Computed values

formula, space group, functional, result
Ta7LuO19, P-6c2, DFT-r2SCAN, mean Bader charge (Lu) 2.32 e; mean Bader charge (Ta) 3.08 e; mean Bader charge (O) -1.26 e
MgY3N, Cmmm, DFT-r2SCAN, mean Bader charge (Y) 1.15 e; mean Bader charge (Mg) -1.34 e; mean Bader charge (N) -2.10 e